Formula & Symmetry & Case & experiment & Functional & Result \\
\hline
hexagonal ZnS & P63mc & +1% (0001) biaxial strain & unstrained ZnS (phase not stated): hole mass 0.59 m_e & PBEsol & direction-averaged hole mass m_h (harmonic mean) 0.361 m_e; E_strained − E_unstrained 1.707 meV atom⁻¹; average in-plane stress (tensile positive) 1.532 GPa \\
chalcopyrite ZnSiAs2 & - & -2% (001) biaxial strain & - & PET-OMat-S (machine-learned potential) & E_strained − E_unstrained 6.409 meV atom⁻¹; average in-plane stress (tensile positive) -2.368 GPa \\
tetragonal Sr3HfTi2O9 & P4/mmm & +1.2% [001] uniaxial strain & - & r2SCAN & electron effective mass m* 0.67 m_e \\
Ca3SiS & P3m1 & at 2 GPa & - & HSEsol & calculated E_gap 1.3 eV \\